[r²SCAN] La2Nb2N3 (space group C2/m): K_0 = 137 GPa
[r2SCAN+U] Sr16Mn8O29 (space group P1): K_0 = 114 GPa
[r²SCAN] Sc5Sn2Si2 (space group Cmce): K_0 = 79 GPa
[r²SCAN] ScMgAu2Al2 (space group P-3m1): K_0 = 96 GPa
[r²SCAN] SrCa2Zn (space group P4mm): K_0 = 21 GPa
[r²SCAN] La3YIn4 (space group P4/mmm): K_0 = 54 GPa
[r²SCAN] MnCo4Al5 (space group P4/mmm): K_0 = 150 GPa
[r²SCAN] Hf3NiRh2Ga3 (space group P-62m): K_0 = 168 GPa
[r²SCAN] Mg2ZrPd (space group F-43m): K_0 = 91 GPa
[r²SCAN] KBS2O8 (space group P4/ncc): K_0 = 27 GPa
[r2SCAN+rVV10] Sc4SbTe4 (space group C2/m): K_0 = 51 GPa
[r2SCAN+rVV10] PdTeI2 (space group P-1): K_0 = 21 GPa
[r²SCAN] TaMn2FeC (space group P4/mmm): K_0 = 220 GPa
[r²SCAN] Ga(SO4)F (space group P-1): K_0 = 68 GPa
[r2SCAN+rVV10] BaSrPdCu (space group R3m): K_0 = 24 GPa
[r²SCAN] Ti4SnS8 (space group R-3m): K_0 = 41 GPa
[r²SCAN] PrSn3 (space group Pm-3m): K_0 = 60 GPa
[r²SCAN] K3LiSiO4 (space group P2_1/c): K_0 = 40 GPa
[r²SCAN] Sc6NiPd5 (space group Immm): K_0 = 120 GPa
[r²SCAN] SrAs2P (space group C2/m): K_0 = 46 GPa
[r2SCAN+rVV10] C12H12NO2P (space group P21): K_0 = 12 GPa
[r²SCAN] MgZr(BO3)2 (space group R-3): K_0 = 149 GPa
[r²SCAN] Sr6Bi2Al12O27 (space group R3): K_0 = 90 GPa
[r²SCAN] wülfingite (Zn(OH)2): K_0 = 44 GPa
[r²SCAN] ordered CaIrGa0.5Al0.5 (space group Ibam): K_0 = 80 GPa
[r²SCAN] Mo3Al2Si4 (space group C2): K_0 = 200 GPa
[r²SCAN] Hf6FeIn2 (space group P-62m): K_0 = 113 GPa
[r²SCAN] V5WSi2 (space group P-4m2): K_0 = 222 GPa
[r²SCAN] Pt2GaCrO8 (space group Cmmm): K_0 = 243 GPa
[r²SCAN] Ni3Ir (space group Pnma): K_0 = 244 GPa
[r²SCAN] TiFe2Co (space group F-43m): K_0 = 162 GPa
[r2SCAN+rVV10] CuAu2SnTe4 (space group I-42m): K_0 = 59 GPa